{"formula": "ZrO2 in the polar orthorhombic Pca2_1 structure with Y replacing 6.25% and Ga replacing 6.25% of the cations, charge-balanced by vacancies on 3.12% of the O sites", "case": "zero external stress, single Zr28Y2Ga2O62 SQS cell, lowest-lying free (unconstrained) switching path found, 32-f.u. cell", "xc": "DFT (PBEsol)", "remark": "not checked against measurements", "ferroelectric switching barrier [meV per formula unit]": 57.1}
{"formula": "the gas-phase dissociative ionization e⁻ + MnO2 → MnO + O⁺ + 2 e⁻", "xc": "CCSD(T)//ωB97X-D3(BJ)", "remark": "not checked against measurements; some of this molecule's thresholds have a large triples correction; spin-contaminated", "thermochemical threshold at 0 K [eV]": 17.94}
{"formula": "Cu", "sg": "Fm-3m", "case": "Mg-O pair (Mg on Cu's site and interstitial O), 108-site supercell", "xc": "DFT (r2SCAN)", "remark": "not checked against measurements", "Eb of the most stable configuration found (Eb > 0 for attraction) [eV]": 0.794}
{"formula": "amorphous HfO2 with 6.7 OH per 100 Å² of surface", "case": "HfCl4 adsorbed on a full inhibitor layer of trimethoxy(propyl)silane (bound by Si(nPr)(OMe)3 + H* → SiC5H13O2* + CH4O; 2.5 per nm²), surface cell area 1.19 nm²", "xc": "transition-state theory on r²SCAN+rVV10", "remark": "not checked against measurements; it binds more strongly between the inhibitors; one patch of a glass that a learned potential made; rates may be too high at low temperature; with estimated vibrations", "Arrhenius E_des for intact molecular desorption at 250 °C [eV]": 1.08, "log10(ν_des / s⁻¹) for desorption of the intact molecule at 250 °C": 18.2, "log10 of the molecular desorption rate constant in s⁻¹ at 150 °C": 5.4, "log10 of the molecular desorption rate constant in s⁻¹ at 250 °C": 7.8, "log10 of the molecular desorption rate constant in s⁻¹ at 350 °C": 9.5}